| Compound | Space group | Case | experimental value | Theory | Remark | Result |
|---|---|---|---|---|---|---|
| CuPt2Ru2IrO12 | Cmmm | - | - | r2SCAN | - | cell volume per atom 10.5 Å³ per atom |
| Nb$_2$CoAl$_3$ | #63 | - | - | r2SCAN | - | formation energy -0.47 eV/atom |
| RhPd$_3$Si$_2$ | #189 | - | - | r2SCAN | - | equilibrium crystal shape (ECS) elongation 1; flatness of the equilibrium crystal shape 1.07; weighted surface energy of the Wulff shape 1.58 J m-2; formation energy of a 5-nanometer particle -0.526 eV/atom; equilibrium crystal shape (ECS) sphericity Ψ 0.96 |
| Sc$_2$InN | #194 | - | - | r2SCAN | - | density 5.30 g/cm3; energy relative to the most stable decomposition products 40 meV/atom; cohesive energy E$_c$ 5.14 eV/atom; D(E$_F$) 0.54 per eV per atom |
| Hf$_2$Co(100) slab | #227 | non-spin-polarized | - | r2SCAN | - | γ$_{surf}$ 2.07 J m-2 |
| HgBe$_3$Te$_4$ | #115 | - | - | r2SCAN+rVV10 | - | modulus of rigidity 30 GPa; modulus of elasticity 77 GPa |
| CsLiZnGeP$_4$ | #82 | - | - | r2SCAN+rVV10 | - | cell volume per atom 24.2 Å³ per atom |
| Tl$_{23}$Ga(P$_2$O$_7$)$_6$ | #157 | gap: HSE06 | - | the Bethe-Salpeter equation (on r2SCAN's bands) | - | Bethe-Salpeter binding energy E$_b$ of the first singlet exciton 0.302 eV; E(S$_1$) − E(T$_1$) 132.8 meV |
| delafossite CuGaO$_2$ | - | ion: O, by: vacancy, directions: 1 | - | a learned potential (on structures that it relaxed and DFT didn't) | - | ML-potential V_O hopping barrier E$_{mig}$ for the easiest percolating pathway 0.82 eV |
| HfNi(211) slab | #62 | non-spin-polarized | - | r2SCAN | - | γ$_{surf}$ 2.08 J m-2 |
| WSi$_2$ | #12 | dilute-limit Ge incorporation | - | PBEsol | - | solution energy of Ge on the Si site 0.25 eV; Si-site substitutional solution enthalpy of Ge at solute saturation 0.25 eV; ΔV per Ge-for-Si substitution 2.3 Å3 |
| TiAsTe$_4$ | #36 | - | - | r2SCAN+D4 | - | cell volume per atom 28.5 Å³ per atom |
| CaGa$_2$SiO$_6$ | #2 | - | - | r2SCAN | - | cell volume per atom 11.2 Å³ per atom |
| NaCaZrTaO$_6$ | #4 | - | - | r2SCAN | - | density 5.81 g/cm3; energy relative to the most stable decomposition products -17 meV/atom; cohesive energy E$_c$ 6.65 eV/atom |
| Zn10Pd3O16 | Pmmm | (001) surface | - | r2SCAN | - | γ$_{surf}$ 0.94 J m-2 |
| Co3Ge2O5Cl4 | Cm | - | - | r2SCAN+U+rVV10 | the magnetic order is undecided | max. atomic moment 2.59 Bohr magnetons; μ_0M_s 0.48 T; energy of the lowest non-ferromagnetic order relative to the ferromagnetic state 0.0 meV per magnetic atom |
| Li$_2$CuNbS$_4$ | #111 | - | - | r2SCAN | - | net magnetic moment μ 0.00 μ_B/atom |
| Ba2Sb | I4/mmm | - | - | r2SCAN+rVV10 | - | modulus of rigidity 17 GPa; modulus of elasticity 41 GPa |
| CsSc$_{12}$Si$_2$Te$_{12}$ | #10 | - | - | r2SCAN+rVV10 | - | net magnetic moment μ 0.00 μ_B/atom |
| PtAg$_3$(221) slab | #221 | - | - | r2SCAN | - | γ$_{surf}$ 1.23 J m-2 |
| Sr$_2$ZrTi$_2$O$_8$ | #5 | - | - | r2SCAN | - | formation energy -3.45 eV/atom |
| LuGaO$_3$ | #185 | - | LuGaO3 (phase not stated): density 8.8 g/cm³ | r2SCAN | - | density 8.17 g/cm3; energy relative to the most stable decomposition products 14 meV/atom; cohesive energy E$_c$ 6.08 eV/atom |
| SrTaCN | #129 | - | - | r2SCAN+rVV10 | - | theoretical bandgap energy 0.00 eV |
| Sn$_2$SiS$_4$ | #122 | - | Sn2SiS4 (monoclinic, P21/c): density 3.869 g/cm³ (X-ray density) | r2SCAN+rVV10 | - | density 3.47 g/cm3; energy relative to the most stable decomposition products 114 meV/atom; cohesive energy E$_c$ 3.95 eV/atom |